PtSr2Zn3 (20-1) surface (Cm)
functional: DFT (r2SCAN)
remark: on the first side of (20−1), C next to Sr, H to Pt and Sr
CH4 dissociation barrier starting from the gas-phase molecule at the r2SCAN level: 0.876 eV
DFT-r2SCAN reaction barrier for CH4 dissociation from the adsorbed molecular precursor: 0.96 eV
transition-state (TS) energy for CH4 splitting at the r2SCAN level: 0.88 eV

HfVAs (I4/mmm), (001) surface
functional: DFT (r2SCAN)
remark: on (001), next to Hf
CH4 dissociation barrier starting from the gas-phase molecule at the r2SCAN level: 0.849 eV
DFT-r2SCAN reaction barrier for CH4 dissociation from the adsorbed molecular precursor: 1.04 eV
transition-state (TS) energy for CH4 splitting at the r2SCAN level: 0.85 eV
final-state energy for CH4 dissociation onto adjacent sites (r2SCAN): -0.25 eV

Ge3La3Ru (021) surface (Cmcm)
functional: DFT (r2SCAN)
remark: on the LaRu side of (021), next to La and Ru
CH4 dissociation barrier starting from the gas-phase molecule at the r2SCAN level: 0.491 eV
DFT-r2SCAN reaction barrier for CH4 dissociation from the adsorbed molecular precursor: 0.66 eV
transition-state (TS) energy for CH4 splitting at the r2SCAN level: 0.49 eV
final-state energy for CH4 dissociation onto adjacent sites (r2SCAN): -0.29 eV